{"compound": "a free-standing (111) film of 5 cation layers cut from cubic (fluorite, Fm-3m) CeO2", "system": "with 1 × (3 O replaced by 2 N) on each face per 51 Å² cell", "method": "r2SCAN+rVV10", "remark": "not checked against measurements; the k-mesh can miss a band edge", "ionization energy averaged over both surfaces [eV]": 5.30, "E_vac − E_CBM averaged over both faces [eV]": 3.50, "calculated energy band gap (counting any surface states) [eV]": 1.81}
{"compound": "free-standing (100) slab of tetragonal (P42/nmc) Hf0.5Zr0.5O2 with 8 cation layers", "system": "indexed on a 3.6 × 3.6 × 5.2 Å cell, Hf and Zr in alternate planes, at -3% biaxial strain, bare", "method": "one-shot HSE06 on r2SCAN+rVV10 orbitals and geometries", "remark": "not checked against measurements; the film left that phase as it relaxed, and what it became depends on the search; the k-mesh can miss a band edge", "ionization energy averaged over both surfaces [eV]": 6.84, "E_vac − E_CBM averaged over both faces [eV]": 1.90}
{"compound": "free-standing ZrO2 slab (parent phase: polar orthorhombic Pca21, orientation: (010), cation layers: 6)", "system": "polar axis c, with 2 NH3 taken up on each face per 27 Å² cell", "method": "r2SCAN+rVV10", "remark": "the same calculation in HSE06 missed its lab check; sensitive to the arrangement of H; the k-mesh can miss a band edge", "ionization energy from the bulk VBM averaged over both surfaces [eV]": 4.54}